Calculated properties

formula & space group & functional & average effective mass of holes [m0] \\
\hline
tetragonal Li$_2$TiSiO$_5$ & P4/nmm & r2SCAN+rVV10, averaged at 300 K & 1.60 \\
monoclinic Bi$_2$MnSe$_4$ & C2/m & r2SCAN+rVV10, without spin-orbit coupling, averaged at 300 K, over all directions & 0.65 \\
orthorhombic La$_3$GaO$_6$ & Cmc2$_1$ & r2SCAN+rVV10, averaged at 300 K & 4.54 \\
orthorhombic KCu$_2$NbS$_4$ & Ama2 & r2SCAN, averaged at 300 K, over all directions & 1.71 \\
liberite (Li$_2$BeSiO$_4$) & - & r2SCAN+rVV10, averaged at 300 K & 3.53 \\
wurtzite-stannite Cu$_2$CdSiS$_4$ & - & r2SCAN+rVV10, averaged at 300 K & 1.14 \\
monoclinic Ba$_2$(O$_2$)F$_2$ & C2/m & r2SCAN+rVV10, averaged at 300 K & 3.51 \\
orthorhombic CaY$_2$S$_4$ & Pnma & r2SCAN, averaged at 300 K, over all directions & 1.06 \\
orthorhombic Ge$_2$SiS$_6$ & Ibam & r2SCAN, averaged at 300 K, over all directions & 1.65 \\
trigonal BiGeTe$_3$ & P$\bar{3}$1m & r2SCAN+rVV10, without spin-orbit coupling, averaged at 300 K, over all directions & 0.49 \\
RbCuThTe3 & Cmcm & r2SCAN+rVV10, without spin-orbit coupling, averaged at 300 K, over all directions & 0.75 \\
CaO & - & r2SCAN, without spin-orbit coupling, averaged at 300 K, over all directions & 1.41 \\